Simulation summary

AM05 run on W2MoSi6 (space group C222, No. 21), Re_Mo, 1 out of 4 (remark: doubtful: it includes the strain energy of another functional's geometry) finished: energy of substitution = 1.3 eV
r²SCAN+D3(BJ) run on Ta2WMoS8 (space group Pmm2, No. 25), neutral V_Ta (site 2 of 2), 24-site supercell finished: N(E) within ~0.4 eV of EF = 0.471 states/eV per atom
LAK run on Al4In4Sb7As (space group Fmm2, No. 42) (remark: doubtful: it includes the strain energy of another functional's geometry) finished: enthalpy of mixing ΔH_mix from the Fmm2 end members In8Sb7As and Al8Sb7As = 15.30 meV/atom
WC run on W2Ta (space group P-3m1, No. 164), (10-10)-oriented surface, 11.8 Å thin film finished: WF = 4.4 eV
DFT-LDA run on Na6AsPSe8 (space group P-4, No. 81), neutral V_Na (site 3 of 4), 32-site supercell finished: calculated widest band gap in the vicinity of the Fermi level = 0.537 eV, calculated HOMO-LUMO gap = 0.000 eV
PBEsol+D3 run on In2TeSe (space group P6_3mc, No. 186), 2D form, 1L finished: cleavage energy = 0.4 J m-2
PBEsol+D3(BJ) run on Sn2SiGeSe2S6, 2D form finished: mixing enthalpy ΔH_mix with respect to Sn2SiGeSe8 and Sn2SiGeS8 in the same 2D structure = 0.662 meV/atom
DFT (PBEsol) run on TaNb2W3C5 (space group Cm, No. 8) finished: volume per atom = 11 Å3/atom